First-principles data

Q: What does r²SCAN give for BiCoSe [P2₁3]?
A: The avg. Bader vol. (Bi) is 23.3 Å3, the avg. Bader vol. (Co) is 12.6 Å3 and the avg. Bader vol. (Se) is 21.8 Å3.

Task: estimate the r²SCAN result for MgRhAl₁₁ [C2/m].
Answer: avg. Bader vol. (Mg) 7.4 Å3, avg. Bader vol. (Rh) 33.4 Å3 and avg. Bader vol. (Al) 15.8 Å3

Q: What does r2SCAN+U give for Rb₂GaPu₃O₁₂ [C2/m]?
A: The avg. Bader vol. (Rb) is 30.8 Å3, the avg. Bader vol. (Ga) is 6.9 Å3, the avg. Bader vol. (Pu) is 13.7 Å3 and the avg. Bader vol. (O) is 16.0 Å3.

Q: What does r²SCAN give for MnPd3Au2 [Cmmm]?
A: The avg. Bader vol. (Mn) is 10.9 Å3, the avg. Bader vol. (Pd) is 15.9 Å3 and the avg. Bader vol. (Au) is 18.0 Å3.

Q: What does r²SCAN give for Zn₃Ti₂O₇ [Cmc2₁]?
A: The avg. Bader vol. (Zn) is 9.3 Å3, the avg. Bader vol. (Ti) is 6.8 Å3 and the avg. Bader vol. (O) is 11.5 Å3.

Q: What does r²SCAN give for CrPt₈Ga₂ [C2/m]?
A: The avg. Bader vol. (Cr) is 9.8 Å3, the avg. Bader vol. (Pt) is 16.9 Å3 and the avg. Bader vol. (Ga) is 10.0 Å3.

Task: estimate the r²SCAN result for Ag₂ScF₅ [Pnma].
Answer: avg. Bader vol. (Ag) 17.5 Å3, avg. Bader vol. (Sc) 8.1 Å3 and avg. Bader vol. (F) 12.2 Å3

Q: What does r2SCAN+rVV10 give for C₆H₁₂ClCuNO₅ [Cc]?
A: The avg. Bader vol. (N) is 9.5 Å3, the avg. Bader vol. (H) is 4.4 Å3, the avg. Bader vol. (Cu) is 10.4 Å3, the avg. Bader vol. (C) is 6.5 Å3, the avg. Bader vol. (O) is 15.0 Å3 and the avg. Bader vol. (Cl) is 30.6 Å3.

Q: What does r²SCAN give for IrSi₂ [Cmce]?
A: The avg. Bader vol. (Ir) is 21.6 Å3 and the avg. Bader vol. (Si) is 11.2 Å3.

Q: What does r²SCAN give for CrSnSe₂ [R-3m]?
A: The avg. Bader vol. (Cr) is 10.2 Å3, the avg. Bader vol. (Sn) is 31.5 Å3 and the avg. Bader vol. (Se) is 26.8 Å3.

Q: What does r2SCAN+rVV10 give for C₁₃H₈Br₂ClNO [P-1]?
A: The avg. Bader vol. (C) is 9.7 Å3, the avg. Bader vol. (H) is 5.9 Å3, the avg. Bader vol. (O) is 16.6 Å3, the avg. Bader vol. (N) is 13.9 Å3, the avg. Bader vol. (Br) is 36.6 Å3 and the avg. Bader vol. (Cl) is 30.8 Å3.

Q: What does r2SCAN+rVV10 give for VS2 [R-3m]?
A: The avg. Bader vol. (V) is 8.6 Å3 and the avg. Bader vol. (S) is 22.5 Å3.

Q: What does r2SCAN+U+rVV10 give for TiNbI₆ [C2/m]?
A: The avg. Bader vol. (Ti) is 11.4 Å3, the avg. Bader vol. (Nb) is 15.9 Å3 and the avg. Bader vol. (I) is 44.6 Å3.

Q: What does r²SCAN give for Ti₂ZnO [Cmcm]?
A: The avg. Bader vol. (Ti) is 11.3 Å3, the avg. Bader vol. (Zn) is 17.4 Å3 and the avg. Bader vol. (O) is 10.1 Å3.

Q: What does r2SCAN+rVV10 give for PdS₂ [P2₁/c]?
A: The avg. Bader vol. (Pd) is 17.9 Å3 and the avg. Bader vol. (S) is 19.7 Å3.

Task: estimate the r²SCAN result for Pd₃PtZn₆ [P2₁/m].
Answer: avg. Bader vol. (Pd) 17.0 Å3, avg. Bader vol. (Pt) 19.0 Å3 and avg. Bader vol. (Zn) 11.8 Å3

Q: What does r²SCAN give for CaAg₈Zn₂ [C2/m]?
A: The avg. Bader vol. (Ca) is 12.6 Å3, the avg. Bader vol. (Ag) is 19.3 Å3 and the avg. Bader vol. (Zn) is 13.7 Å3.

Task: estimate the r²SCAN result for Ni₈RhSe₈ [Fm-3m].
Answer: avg. Bader vol. (Ni) 12.3 Å3, avg. Bader vol. (Rh) 16.5 Å3 and avg. Bader vol. (Se) 21.8 Å3

Task: estimate the r²SCAN result for NbAl [P2₁/m].
Answer: avg. Bader vol. (Nb) 18.4 Å3 and avg. Bader vol. (Al) 15.0 Å3

Q: What does r²SCAN give for CaGeO₃ perovskite [Pnma]?
A: The avg. Bader vol. (Ca) is 10.8 Å3, the avg. Bader vol. (Ge) is 6.0 Å3 and the avg. Bader vol. (O) is 11.7 Å3.

Task: estimate the r²SCAN result for Mg₁₆VAl₁₂ [R3m].
Answer: avg. Bader vol. (Mg) 8.0 Å3, avg. Bader vol. (V) 20.8 Å3 and avg. Bader vol. (Al) 34.6 Å3

Task: estimate the r2SCAN+U result for ZnNpF₆·3H₂O [C2/c].
Answer: avg. Bader vol. (Zn) 8.6 Å3, avg. Bader vol. (Np) 14.7 Å3, avg. Bader vol. (O) 16.7 Å3, avg. Bader vol. (H) 1.8 Å3 and avg. Bader vol. (F) 13.5 Å3

Task: estimate the r²SCAN result for PdPt3Sb8 [R-3].
Answer: avg. Bader vol. (Pd) 19.8 Å3, avg. Bader vol. (Pt) 22.9 Å3 and avg. Bader vol. (Sb) 23.4 Å3

Q: What does r²SCAN give for SrCu₆Sb₂ [P4/mmm]?
A: The avg. Bader vol. (Sr) is 20.2 Å3, the avg. Bader vol. (Cu) is 13.5 Å3 and the avg. Bader vol. (Sb) is 31.3 Å3.

Q: What does r2SCAN+rVV10 give for SnGeSe₂ [Pmn2₁]?
A: The avg. Bader vol. (Sn) is 23.5 Å3, the avg. Bader vol. (Ge) is 20.4 Å3 and the avg. Bader vol. (Se) is 28.7 Å3.

Task: estimate the r2SCAN+U result for TbMn₂O₅ [Pbam].
Answer: avg. Bader vol. (Tb) 13.3 Å3, avg. Bader vol. (Mn) 7.7 Å3 and avg. Bader vol. (O) 11.9 Å3

Q: What does r2SCAN+rVV10 give for C5H8N2 [P21/c]?
A: The avg. Bader vol. (C) is 9.8 Å3, the avg. Bader vol. (H) is 6.2 Å3 and the avg. Bader vol. (N) is 13.5 Å3.

Task: estimate the r²SCAN result for PbTeF₆ [P2₁/c].
Answer: avg. Bader vol. (Pb) 21.3 Å3, avg. Bader vol. (Te) 14.5 Å3 and avg. Bader vol. (F) 14.5 Å3

Q: What does r2SCAN+rVV10 give for C₁₈H₈O₂S₂ [P2₁/c]?
A: The avg. Bader vol. (C) is 10.0 Å3, the avg. Bader vol. (H) is 5.7 Å3, the avg. Bader vol. (O) is 16.1 Å3 and the avg. Bader vol. (S) is 24.2 Å3.

Q: What does r²SCAN give for NbRh₄Pt₂ [P1]?
A: The avg. Bader vol. (Nb) is 11.6 Å3, the avg. Bader vol. (Rh) is 14.5 Å3 and the avg. Bader vol. (Pt) is 16.4 Å3.

Task: estimate the r²SCAN result for YGaSi [I4₁md].
Answer: avg. Bader vol. (Y) 16.3 Å3, avg. Bader vol. (Ga) 20.3 Å3 and avg. Bader vol. (Si) 22.5 Å3

Q: What does r²SCAN give for ErCo₆Ge₆ [P6/mmm]?
A: The avg. Bader vol. (Er) is 13.7 Å3, the avg. Bader vol. (Co) is 11.5 Å3 and the avg. Bader vol. (Ge) is 14.9 Å3.